Compound; Space group; Case; Method; Remark; Result
trigonal Fe2Co3Ge; P-3m1; neutral V_Ge, 36-atom host supercell; GAM; doubtful; "density of states within about 0.4 eV of the Fermi level 0.507 states/eV per atom; spin polarisation near the Fermi level -34.87 %; net spin moment of the cell 62.63 μB"
tetragonal Zr4NiGa(101); P4/mcc; 8.2 Å thick; DFT-LDA; -; density of states within about 0.2 eV of the Fermi level 1.133 states/eV per atom
trigonal RbScHgBr6(11-20); P312; 10.6 Å thick; r²SCAN+D3(BJ); -; surface energy 0.21 J/m2
rhombohedral YRhH6; R-3m; La_Y, 1 of 8 replaced; HSE; -; substitution energy -0.49 eV
Pd2In; Pnma; (100) surface, 11.3 Å film; r²SCAN; -; density of states within about 0.2 eV of the Fermi level 0.388 states/eV per atom
cubic Mg4Zr4PdAu3In4; P-43m; -; r²SCAN; -; "density 8.407 g/cm³; mean distance to the nearest neighbour 2.949 Å; lattice constant a 6.838 Å; mean distance from Pd to its 8 nearest neighbours 2.941 Å; mean distance from Au to its 8 nearest neighbours 2.968 Å"
rhombohedral Sc3Pd2; R-3; Lu_Sc (10-fold site), 1 of 18 replaced; HSE; -; substitution energy 0.03 eV
hexagonal Mg2Co3Ga(10-10); P63/mmc; 12.6 Å thick; GGA-PBEsol; -; "density of states within about 0.2 eV of the Fermi level 0.975 states/eV per atom; spin polarisation near the Fermi level -53.05 %; largest spin moment on one atom 1.364 μB"
cubic VGa4; Im-3m; -; BEEF-vdW; -; "density of states within about 0.4 eV of the Fermi level 0.784 states/eV per atom; spin polarisation near the Fermi level -13.87 %; largest spin moment on one atom 0.441 μB"
hexagonal VIr3(0001); P63/mmc; 8.6 Å thick; BLYP; doubtful: it includes the strain energy of another functional's geometry; surface energy 2.10 J/m2
orthorhombic Rb2ZrSb2; Ibam; -; r²SCAN; -; hole mass (harmonic mean over directions) 0.389 m_e
Zr15C10N2O3; Cm; close pair; r²SCAN; doubtful; interaction energy of the pair (negative for attraction) 0.083 eV
SrZnB2O5; C2; neutral Ar interstitial, 27-atom cell, from the pure elements; DFT-LDA; doubtful: it includes the strain energy of another functional's geometry; formation energy 2.06 eV
MnSbTe; -; neutral Te_Sb in a sheet, 36-atom host supercell; HSE03; doubtful: this k-mesh is coarse for a metal; work function 4.55 eV
YVOSe2; C2/m; neutral Y vacancy, 30-atom cell; PBEsol+DMFT; -; "largest lasting moment of a d shell in the paramagnet 1.953 μB; largest instantaneous moment of a d shell 2.393 μB"
chalcopyrite silver aluminum ditelluride; -; Ge_Te, 1 of 16 replaced; AM05; doubtful: it includes the strain energy of another functional's geometry; substitution energy 1.99 eV